- S<sub>3</sub>Te<sub>5</sub>Zn<sub>8</sub> (space group Pm), neutral vacancy on the S sublattice (site 3 of 3), 32-atom supercell: PBEsol calculated widest gap near the Fermi level 0.452 eV, calculated gap between filled and empty levels 0.452 eV
- AlCuV (space group I4mm), neutral vacancy on the vanadium sublattice, 27-atom supercell: HSE12 density of states within about 0.4 eV of the Fermi level 0.240 states/eV per atom
- BiSc<sub>2</sub>Se (11-20) (space group R3m), 5.8-Å-thick slab: r2SCAN mean distance to the nearest neighbour 2.719 Å, distance between the film's outermost nuclei 4.768 Å, shortest distance between two atoms 2.638 Å
- AuIn<sub>4</sub>Pd (101) (space group P4/mmm), 11.1-Å-thick slab: r2SCAN work function 4.14 eV
- ScAl3As4S16 (space group I-4): r2SCAN+D3(BJ)-ATM (remark: doubtful: the cell and its end members may not have kept one structure) energy of mixing from ScAsS4 and AlAsS4 in the I-4 structure 4.960 meV/atom
- hexagonal Si<sub>2</sub>Y, Sb at the Y position, 1-in-8 replacement: LDA (remark: doubtful: it includes the strain energy of another functional's geometry) substitution energy 4.18 eV
- tetragonal spinel Cu<sub>2</sub>GeO<sub>4</sub>, Nb at the Cu position, 1-in-8 replacement: r2SCAN substitution energy -3.64 eV
- C<sub>2</sub>GeNb<sub>4</sub>Sb (11-20) (space group P-6m2), 4.9-Å-thick slab: r2SCAN+SOC calculated band gap 0.00 eV
- Cl<sub>3</sub>HgTl (010) (space group Pnma), 4.3-Å-thick slab: r2SCAN electron affinity 3.78 eV
- H<sub>2</sub>INa<sub>3</sub>, (100) slab, film thickness ~9 Å, plane indexed on the ordered lattice, Ag replacing the outermost Na atoms: HISS calculated band gap 3.43 eV
- Sc3RhCo2 (space group P4/mmm), (101) surface, 8.9 Å film: PBEsol work function 3.50 eV
- Ir3Ge (space group I4/mcm), Ru substituting for Ir (12-fold site), 16.7% Ru: r2SCAN lattice constant a 5.252 Å, lattice constant c 8.246 Å, mean distance from the doped site to its 12 nearest neighbours 2.751 Å, change in volume per atom -0.383 %
- O<sub>3</sub>PbTi (space group P2<sub>1</sub>/m), Bi at the Pb position, 1-in-6 replacement: TM net spin moment of the cell 1 μB, largest spin moment on one atom 0.342 μB
- HfS<sub>4</sub>Sn (space group Imma): PET-MAD-S 1.6+D3(BJ) (machine-learned potential) volume 22.9 Å³/atom
- NiAuIn4 (space group P4/mmm), neutral Ni vacancy, 24-atom cell: GAM density of states within about 0.4 eV of the Fermi level 0.413 states/eV per atom
- MgAg2SnS4 (space group P-42m), Cd substituting for Ag, 1 in 8: PBEsol substitution energy -0.39 eV
- AlInN<sub>2</sub> (space group Cm): SevenNet-l3i5+D3(BJ) (machine-learned potential) volume 13.0 Å³/atom
- CaGe<sub>5</sub>Pt<sub>2</sub>SiSr (space group Amm2): PBEsol density of states within about 0.4 eV of the Fermi level 0.319 states/eV per atom, energy of mixing from Sr2Pt2SiGe5 and Ca2Pt2SiGe5 in the Amm2 structure 0.539 meV/atom
- Fe<sub>5</sub>Hf<sub>6</sub>Ni (001) (space group Immm), 6.6-Å-thick slab: PBEsol (remark: doubtful) magnetic moment 0.18 μB/atom
- TiMo2RuN4 (space group P-3m1), (11-20) surface, 7.1 Å film: GAM (remark: doubtful: it includes the strain energy of another functional's geometry) surface energy 1.66 J/m2
- HfMn5O6 (space group P-6): HSE03 (remark: not the ground state) density of states within about 0.4 eV of the Fermi level 0.127 states/eV per atom, spin polarisation near the Fermi level -76.47 %, largest spin moment on one atom 4.460 μB, energy of mixing from HfO and MnO in the P-62m structure -118.6 meV/atom
- VMoGe4 (space group Cmmm): PBEsol density of states within about 0.4 eV of the Fermi level 0.392 states/eV per atom, energy of mixing from MoGe2 and VGe2 in the I4/mmm structure -0.317 meV/atom
- Ca<sub>10</sub>PbSb<sub>5</sub> (space group Amm2), middle one of the dopant pairs: PET-OMat-S (machine-learned potential) interaction energy of the pair (negative for attraction) 0.072 eV
- CaGaRh<sub>2</sub>Si (100) (space group P4/nmm), 6.2-Å-thick slab: PBEsol work function 4.22 eV